Calculated properties

| formula | system | method | net number of unpaired electrons at 1.2 Å | net number of unpaired electrons at 1.3 Å | net number of unpaired electrons at 1.4 Å | net number of unpaired electrons at 1.5 Å | net number of unpaired electrons at 1.6 Å | net number of unpaired electrons at 1.8 Å |
|---|---|---|---|---|---|---|---|---|
| isolated system of one neutral vanadium atom and one neutral strontium atom | spin treatment: unrestricted, state: lowest found | scalar-relativistic r2SCAN | 3 | 3 | 3 | 3 | 5 | 5 |